Calculated properties

formula, space group, system, theory, remark, result
amorphous Ta54Al36N10, -, melt-quenched, GGA-PBEsol, a learned potential made the glass, N(EF) 0.53 states/(eV atom)
PtAl2, Fm-3m, "free-standing 1.05 nm diameter [110] nanowire, 21 atoms per repeat, as Al14Pt7", RPBE on rescaled r2SCAN geometries, partly reconstructed from the ideal cut, density of states at the Fermi level 0.481 states/(eV atom)